Simulation summary

We ran HSE06 on tetragonal AlIn$_2$BN$_4$ in I$\bar{4}$, #82 (-1% uniaxial deformation along [110]) and found that its calculated band gap is 2.59 eV.